Simulation summary

When the (11-20) surface plane of Co2AgAl4 (R3m, rhombohedral) (4.2-Å-thick slab) is calculated with WC, the magnetic moment per atom is 0.36 μ_B/atom.